DFT results

[r2SCAN meta-GGA] CoCuZnGa [F-43m], (110) face, slab: large: E_ads(H) from r2SCAN = -0.35 eV, *CH3 adsorption energy ΔE from r2SCAN = 0.98 eV, atomic hydrogen adsorption energy minus CH3 adsorption energy from the r²SCAN meta-GGA = -1.33 eV
[r2SCAN meta-GGA] Ta8Mo4AsS23 [Cm], (001) face, slab: large: E_ads(H) from r2SCAN = -0.62 eV